Task: estimate the LAK on r2SCAN geometries result for an O atom (bonded to 2 In and 1 Ga; 3.91 Å from the defect) at interstitial H (charge -1; as H on metal; nearest metals In at 1.8 Å, In at 2.1 Å, In at 2.8 Å, In at 2.9 Å and In at 3.5 Å) in amorphous ternary oxide containing indium and gallium in a mole ratio of 3 to 1 (remark: such values missed their lab check; a learned potential made the glass; usually not the lowest form at this charge).
Answer: C_Q(¹⁷O) 5.09 MHz

Task: estimate the rev-vdW-DF2 result for the fragmentation of surface-bound Ni(CO)4 into Ni(CO)3 and CO adsorbates on Si-terminated NiSi2(111) after preadsorption of 15.6 × 10¹⁴ Ni atoms/cm² (A = 1.15 nm²) (remark: this method missed its lab check on clean surfaces' barriers; the saddle is mainly another motion than the bond's breaking; it binds differently on the clean surface).
Answer: transition-state destabilisation relative to the clean surface, both energies referenced to the gas (positive = less stable) -1.10 eV

Task: estimate the DD-RSH-CAM result for a Mn-on-Hf substitution in ordered Hf0.5Zr0.5O2 (P-1) (ordered alloy) (remark: the carriers may be the host's own; a charge may not be stable; a further charge may be stable; this method missed its lab check).
Answer: highest stable charge state 3 e

Q: What does PBE0-D3(BJ)/SMD//B3LYP-D4 give for Si nitride Si-N bond cleavage by NH2O⁻ (SiF3-NHSiH3 cluster, aqueous phase) (3 extra explicit H2O, [etchant] = 1 M, associative pathway) (remark: this method missed its lab check)?
A: The G_rel(TS2) at 25 °C (Si–O bond making, isolated reactants = 0) is -11.1 kJ mol⁻¹.

Q: What does HSE06 on r2SCAN geometries give for an O atom (bonded to 1 In and 2 Ga; to 1 In and 3 Ga without the defect; 3.65 Å from the defect) at interstitial H (charge -1; as a hydroxyl; nearest metals Ga at 2.3 Å, Zn at 2.5 Å, In at 2.6 Å, Ga at 3.1 Å and In at 3.1 Å) in amorphous phase of In-Ga-Zn-O with 2:3:1 cation stoichiometry (remark: such values missed their lab check; a learned potential made the glass; metals trap two of the electrons, and in HSE06 such forms are almost never as stable as charge +1; includes a lasting rearrangement of the glass)?
A: The C_Q(¹⁷O) is 5.97 MHz.

Task: estimate the r2SCAN+rVV10 result for the etch step (*N)2SiF2 + HBr(g) → (*N)SiBrF2 + *NH (HBr breaking the Si-N back bond; once the site has reacted with 1 HF; the site also has a dative bond to *NH2) on β-Si3N4(0001) with 6.0 NH2 and 6.0 NH per nm² (1.50 nm² cell) (remark: not checked against measurements; other bonds change too).
Answer: reaction energy from the separated reactants to the product, at the best site found -0.91 eV

Q: What does LAK ΔSCF on r2SCAN geometries give for an O atom (neighbours Ga at 1.85 Å (which has 5 O), Zn at 1.89 Å (4 O), Ga at 1.97 Å (4 O); 2.52 Å from the defect) at an O vacancy holding one H (charge +1; as H on metal; the missing O was bonded to 2 Ga and 1 Zn; nearest metals Ga at 1.6 Å, Zn at 1.9 Å, Ga at 2.1 Å, Zn at 3.4 Å and Zn at 3.7 Å) in amorphous ternary oxide containing gallium and zinc in a mole ratio of 2 to 1 (remark: not checked against measurements; a learned potential made the glass; without the cell's charged background, about 0.2 eV higher per unit of positive charge)?
A: The O 1s binding energy relative to the average for oxygen in the defect-free film is -0.86 eV.

Q: What does harmonic transition-state theory on RPBE//rev-vdW-DF2 give for Ta(CH3)3(NH3)Cl2* → Ta(CH3)3(NH2)Cl2* + H* on the N-terminated ε-TaN(10-11) surface (remark: the barrier may be far too high, as the path may not begin at the reactant's lowest pose; only an estimate, as no saddle converged; further bonds break past the saddle)?
A: The log10 kf(200 °C) in s⁻¹ is 0.2, the log10 kf(300 °C) in s⁻¹ is 2.6 and the log10 kf(400 °C) in s⁻¹ is 4.3.

Task: estimate the HSE06 on r2SCAN geometries result for boron arsenide (F-43m) (biaxial tension, εxx = εyy, σzz = 0, z ⊥ (110)) (remark: not checked against measurements).
Answer: biaxial σ_ideal (est. at r2SCAN peak strain) 29.1 GPa

Q: What does RPBE give for Mn at a Σ = 13 (510)[001] symmetric tilt GB in body-centred cubic Mo (A = 0.76 nm² per solute) (remark: the same calculation in r2SCAN missed its lab check)?
A: The segregation energy at the most stable site, relative to a substitutional site in bulk Mo (negative = favorable segregation) is -0.53 eV.

Q: What does HSE give for the Cl–Cl complex (Cl_{Se}–Cl_{Se}) in 2H-tungsten diselenide (2H polytype, at the measured lattice, charge -1, C2v but nearly D3h symmetry, local vibrational mode: the only one, in a phonon gap) (remark: its lab check passed, but had no case like this)?
A: The vibrational frequency in the harmonic approximation is 157 cm-1.

Task: estimate the RPBE result for In at the Σ5 (310)[001] symmetric tilt grain boundary in fcc Ir (one solute atom per 0.94 nm²) (remark: only its sign in r2SCAN was checked against measurements).
Answer: Rice-Wang strengthening energy per solute atom (positive = strengthening, negative = embrittling), solute left at its as-cleaved site -0.89 eV

Q: What does r²SCAN give for diffusion of interstitial Si in theta-alumina (path: the lowest for long-range travel along one line, charge 0) (remark: not checked against measurements)?
A: The minimum eigenvalue of ΔPij = Pij(saddle) − ⟨Pij(ground state)⟩, averaged over orientations, P being the elastic dipole tensor (positive for expansion) is -5.9 eV, the ΔP2 (ΔP1 ≤ ΔP2 ≤ ΔP3), principal values of the saddle-point elastic dipole minus the orientation-averaged ground-state dipole, positive = expansive is -2.1 eV and the ΔP_max, largest principal elastic dipole of the transition state after subtracting the orientation-averaged ground-state dipole (positive for dilatation of the crystal) is 3.1 eV.

Task: estimate the HSE result for the Zn–Cr complex (Zn_{Si}–Cr_{i}) in diamond cubic silicon (global-minimum configuration found for each charge state).
Answer: P_min (q = -1, EF at VBM), lowest principal value of the elastic dipole tensor Pij (P > 0 for expansion) 5.4 eV, intermediate principal component of the defect elastic dipole in charge state -1, Fermi energy at the valence-band maximum, positive for a defect that expands the host 5.4 eV and largest principal value of the elastic dipole tensor in charge state -1 with the Fermi level at the VBM (positive for lattice expansion) 7.2 eV

Task: estimate the TASK result for O_i near the a-HfO2/a-InGaZnO4 interface (interface 1, depth 3.8 Å (a-HfO2), coordinated by 3 Hf at charge +2 and by 1 Ga, 2 Hf, 1 In at charge -2) (remark: one site in one model; the defect moves or rebonds away from this site; not converged with the cell's size; the same calculation in HSE06 missed its lab check).
Answer: ε(+2/0) − E_VBM, a-InGaZnO4 0.46 eV

Q: What does PBEsol ΔSCF on HSE06 geometries give for an O atom (bonded to 1 Zn at 1.94 Å and 3 In at 2.13 to 2.21 Å; 3.2 Å from the defect's centre; 3.0 Å into the amorphous InGaZnO4 from the interface) at an O vacancy with added N (charge -1; 0.1 Å into the amorphous InGaZnO4 from the interface) in a stack of amorphous Al2O3 on an amorphous InGaZnO4 substrate (remark: atoms' shifts narrowly missed their lab check; one small model of the interface; includes a wider rearrangement of the stack)?
A: The O 1s XPS peak shift toward higher binding energy from the average position inside the amorphous InGaZnO4 before the defect is introduced is -0.38 eV, the O 1s ΔBE (initial-state part, ref. mean BE inside a-InGaZnO4 without the defect) is -0.37 eV and the final-state contribution to the O 1s core-level shift relative to the mean line inside defect-free amorphous InGaZnO4 is -0.01 eV.

Q: What does r²SCAN give for Nb on Al's site in a stack of amorphous Al2O3 between Ru(0001) electrodes (2.1 Å from the electrode's outer plane at interface 1, at a site bonded to 3 O + 2 Ru, 10.5×10¹³ per cm²) (remark: one site in one model)?
A: The ΔN_Bader of the electrode due to the defect (positive for electrons gained) is 0.16, the minimum bond length at the Nb atom (Nb–O bond) is 1.950 Å and the Bader charge of the Nb atom is 1.92 e.

Q: What does r²SCAN give for Mn substituting for Si at the coincidence interface of Si-terminated CoSi2(111) with N-terminated wurtzite AlN(000-1) (one solute atom per 1.10 nm², matched at 9:13 surface cells, rotated by 13.9°, AlN strained by 0.7% and 0.7%) (remark: this method missed its lab check; an idealized interface, with no sites tried inside the AlN; the conductor would break within itself first)?
A: The Rice-Wang change in cleavage work per impurity atom (negative when embrittling), impurity left on the CoSi2 side of the cleaved interface is 0.44 eV and the W_sep(segregated) − W_sep(clean) per unit area, solute on the CoSi2 fracture surface is 0.06 J m⁻².

Task: estimate the r²SCAN result for the Mn-Ru complex formed by replacing two Cu atoms with one Mn and one Ru in copper (Fm-3m) (supercell with 108 lattice sites) (remark: this method missed its lab check on indium's pairs in Cu and Ag).
Answer: maximum binding energy among the configurations examined (attraction positive) 0.209 eV

Q: What does rev-vdW-DF2 give for an ordered monolayer of the phosphonic acid C11H25O3P (R-PO(OH)2 → RPO3H* + ½ H2, R = undecyl) on bare Rh(111) (4.6 molecules per nm², 2 per cell) (remark: this kind of calculation missed its lab check; such changes were mostly too negative)?
A: The change in work function after coating (Δφ) is -1.55 eV.

Q: What does PBE0-D3(BJ)//ωB97X-D3(BJ) give for the gas-phase dissociative electron attachment e⁻ + CrCp(NH2) → Cr(NH2)⁻ + Cp (remark: not checked against measurements)?
A: The minimum energy thermochemically required for the reaction at 0 K is 2.95 eV.

Q: What does GGA-PBEsol give for the band of the antisymmetric C-H stretch of CH3 bonded to Hf (2 modes per cell) at the reacting site after the step O-H* + Hf(MeCp)2Me(OMe) → O-Hf(MeCp)2Me* + MeOH on OH-terminated α-cristobalite SiO2(101) with 4.9 single Si-OH groups per nm² (simulation cell of 1.6 nm²) (remark: such values missed their lab check in r2SCAN+rVV10; the product may have lower forms)?
A: The intensity-weighted ⟨ν̃_harm⟩ is 3018 cm-1.

Task: estimate the RPBE//r2SCAN+rVV10 result for the etch step *Zr + *OH + HF(g) + NH3(g) → *Zr-F + H2O(g) + NH3(g) (HF turning OH into H2O, with NH3 as the proton's relay) on hydroxylated (001) surface of monoclinic ZrO2, with bridging OH at 7.5 nm⁻² (in-plane cell area of 1.07 nm²) (remark: not checked against measurements; a higher saddle may lie on the way; a lower path may exist; the saddle covers only a later part of the step).
Answer: barrier height above the first point on the reaction path 0.30 eV and ETS (relative to separated reactants) -0.62 eV

Q: What does PBEsol on r2SCAN+rVV10 geometries give for an MFM capacitor at 0 V (ferroelectric: Pca21 Hf0.5Zr0.5O2 (111), both electrodes: Ir (111)) (6 cation planes thick, ordered alloy, fcc Ir strained to fit the film, abrupt single-domain model, polarization counted from cubic fluorite, with 1/2 O removed and 1/2 F added for each outermost cation at its top interface, polarized away from the top interface) (remark: not checked against measurements)?
A: The top-interface CBO shift from the stoichiometric-interface value is -0.29 eV.

Q: What does r²SCAN give for an O atom (bonded to 1 In and 3 Zn; 3.65 Å from the defect) at interstitial H (charge -1; as a hydroxyl; nearest metals Zn at 2.1 Å, Zn at 2.3 Å, Zn at 2.4 Å, In at 2.5 Å and In at 2.7 Å) in amorphous In-Ga-Zn oxide (In:Ga:Zn = 2:1:3) (remark: not checked against measurements; a learned potential made the glass; the structure isn't a minimum in HSE06; metals trap two of the electrons, and in HSE06 such forms are almost never as stable as charge +1; includes a lasting rearrangement of the glass; without the cell's charged background, about 0.2 eV higher per unit of positive charge; with the core hole its sign may differ)?
A: The ΔEB(O 1s, initial state) with respect to the pristine-film O average is 0.06 eV and the O 1s binding energy shift without final-state effects, relative to the same atom in the absence of the defect is -0.10 eV.

Task: estimate the HSE result for C interstitial near the nitrided SiO2/4H-SiC interface on the polar faces (5.6 Å into the amorphous SiO2 from interface 2, the C face, (000-1), of 4H-SiC against nitrided SiO2, bonded to 2 O + 1 Si at charge +2, bonded to 1 O + 2 Si at charge -2) (remark: one site in one model; its rebonding leaves an atom further out short of a bond; involves a charge that breaks a bond of the interface's own; the defect moves or rebonds away from this site).
Answer: total spin magnetic moment (q = -1) 1 Bohr magnetons, minimum bond length at the C atom (C–O bond), charge state -1 1.124 Å, intrinsic atomic orbital (IAO) partial charge of C in charge state -1 0.22 e and largest Hirshfeld-projected spin on any one atom, an Si atom, charge state -1 0.61 Bohr magnetons

Task: estimate the transition-state theory on ωB97M-V//r2SCAN+rVV10 result for the ligand transfer F* + AlCl(CH3)2 → CH3* + AlFCl(CH3), which hands CH3 to a top Hf atom (originally bonded to 6 F; already with 2 CH3 in place of as many F) on HfF4(100) surface (cell area 1.52 nm²) (remark: r2SCAN+rVV10 missed its lab check on barriers; a lower path may exist; the barrier may be largely the molecule's release from another site; the products lie above the transition state).
Answer: log10 of the reaction rate per free site (s⁻¹) from the gas at 1 Torr and 350 °C -6.6, log10 of the rate coefficient in s⁻¹ for crossing the activation barrier from the adsorbed state, 150 °C -13.6, log10 of the rate coefficient in s⁻¹ for crossing the activation barrier from the adsorbed state, 250 °C -8.8 and log10 of the rate coefficient in s⁻¹ for crossing the activation barrier from the adsorbed state, 350 °C -5.5

Task: estimate the HSE06 on r2SCAN geometries result for the F-43m phase of BAs with Zn-for-B substitution at 6.25% of the B positions (doping level 2.3×10²¹ cm⁻³) (periodically doped with neutral impurities, r2SCAN cell parameters from before doping, excluding SOC) (remark: this method missed its lab check).
Answer: computed hole-induced band gap change in the pristine host (jellium model, equal carrier density) -0.035 eV, optical effective mass m*_opt of the dopant-free host with as many holes and a uniform neutralizing background 0.374 m₀ and unscreened ħω_p (undoped host, same hole concentration in jellium) 2.90 eV

Task: estimate the r²SCAN result for interstitial Rh in iridium oxide (P42/mnm) (remark: not checked against measurements).
Answer: heat of solution of Rh from bulk rhodium 4.92 eV

Task: estimate the optB88-vdW on rev-vdW-DF2 geometries result for an ordered monolayer of the sulfonic acid C4H10O3S (R-SO3H → RSO3* + ½ H2, R = butyl) on unmodified aluminum (111) (remark: this kind of calculation missed its lab check).
Answer: most favourable monolayer density in terms of energy per molecule (of 3.63, 4.15 and 4.84) 4.15 molecules/nm²

Task: estimate the optB88-vdW//rev-vdW-DF2 result for the reaction Al(C2H5)3* → Al(C2H5)2* + C2H5* on Al/Co-terminated CoAl(110) precovered with 2.2 CH2CHCH2 per nm² (0.91 nm² cell) (remark: the same calculation in rev-vdW-DF2 missed its lab check on clean surfaces' barriers; an adsorbed state may be short-lived; no saddle, as the path falls straight to the products).
Answer: energy barrier of the proposed pathway from the adsorbed reactant 0.21 eV

Q: What does HSE06 ΔSCF on r2SCAN+rVV10 geometries give for a B atom (in B2H6; bonded to 3 H, and to O of the surface) of reacted B2H6 (rearranged) on hydroxyl-terminated hexagonal La2O3(0001) with a surface OH density of 10.0 nm⁻² (adsorbate coverage of 0.83 per nm²) (remark: its lab check passed, but had no case like this; one of several forms of this termination; the surface is metastable, as it has a lower form; other products may be lower; a little less sure, as it converged slowly)?
A: The BE(B 1s) relative to E_vac of the surface prior to adsorption (single-line experimental calibration) is 193.62 eV.